TiNbW4N6 (space group Pmm2), nitrogen-site phosphorus (site 1 of 4), 1 out of 12
functional: HSE06
substitution energy: 2.0 eV

IrRhCoCu (space group P3m1), cobalt-site platinum, 1 out of 9
functional: MACE-MPA-0 (machine-learned potential)
substitution energy: 0.0 eV

HfZrV4 (space group F-43m), hafnium-site tungsten, 1 out of 4
functional: vdW-DF3-opt2
substitution energy: -0.1 eV

Mg2ScNbO6 (space group R3), oxygen-site phosphorus (site 1 of 2), 1 out of 24
functional: AM05
remark: doubtful: it includes the strain energy of another functional's geometry
substitution energy: 7.8 eV

LaCu7O12 (space group Im-3), copper-site platinum (6-fold site), 1 out of 14
functional: PBEsol
substitution energy: -0.6 eV

Cd3SSe2 (space group P3m1), cadmium-site indium (site 3 of 6), 1 out of 18
functional: r2SCAN
substitution energy: 0.9 eV

Hf3Zr2Se6Te4 (space group P3m1), zirconium-site tin (site 1 of 2), 1 out of 6
functional: rVV10
substitution energy: 3.1 eV

MgPbSe2 (space group C2/m), selenium-site sulfur (next to 3 Mg and 3 Pb), 1 out of 16
functional: PBEsol
remark: doubtful: it relaxed to a cell whose proportions differ from the given one's by over 8%
substitution energy: -0.2 eV

alpha-SnO (space group P4/nmm), Ge substituting for Sn, 1 in 16
functional: OFR2
remark: doubtful: it includes the strain energy of another functional's geometry
substitution energy: 0.6 eV

chalcopyrite Ga2AsSb, arsenic-site germanium, 1 out of 8
functional: r2SCAN
remark: doubtful
substitution energy: 1.1 eV

TaWN (space group P31m), nitrogen-site sulfur (site 2 of 2), 1 out of 9
functional: PBEsol
substitution energy: 3.2 eV

Ga4Al3N3P4 (space group Cm), S substituting for N (next to 4 Al), 1 in 9
functional: r2SCAN
remark: doubtful
substitution energy: -0.2 eV

Co3Si (space group P63/mmc), silicon-site titanium, 1 out of 6
functional: PBEsol
substitution energy: 0.6 eV

MnCoZn2 (space group P4mm), zinc-site copper (next to 4 Co and 8 Zn), 1 out of 16
functional: PBEsol
remark: doubtful: it relaxed to a cell whose proportions differ from the given one's by over 8%
substitution energy: 0.1 eV

Sb2SeTe2 (space group P-1), selenium-site bromine (6-fold site), 1 out of 6
functional: OFR2
remark: doubtful: it includes the strain energy of another functional's geometry
substitution energy: 0.0 eV

TaIrSi (space group Pnma), iridium-site lead, 1 out of 8
functional: r2SCAN+SOC
substitution energy: 6.6 eV

purple plague (AuAl2), aluminum-site silicon, 1 out of 16
functional: rSCAN
remark: doubtful: it includes the strain energy of another functional's geometry
substitution energy: 1.0 eV

Ba2CuO3 (space group Immm), copper-site cobalt, 1 out of 5
functional: PBEsol
substitution energy: -0.4 eV

MgCN2 (space group R-3m), magnesium-site cobalt, 1 out of 16
functional: r2SCAN
remark: doubtful: two programs disagree under PBEsol
substitution energy: 3.5 eV

Ga4Al2AsSb5 (space group P1), gallium-site tin (next to 4 Sb), 1 out of 12
functional: PBEsol
remark: doubtful
substitution energy: 0.8 eV

MnIr4Ga3 (space group I4/mmm), Co substituting for Mn, 1 in 4
functional: r2SCAN
substitution energy: 1.2 eV

AuAl (space group Cmcm), aluminum-site indium, 1 out of 12
functional: PBEsol
substitution energy: 0.6 eV

GeBi4Se7 (space group P-3m1), selenium-site bromine (site 1 of 4), 1 out of 21
functional: r2SCAN+rVV10
substitution energy: 0.2 eV

Pd3Ni4Ge4 (space group Imm2), germanium-site aluminum (9-fold site), 1 out of 12
functional: r2SCAN+SOC
remark: doubtful: it includes the strain energy of another functional's geometry
substitution energy: -0.8 eV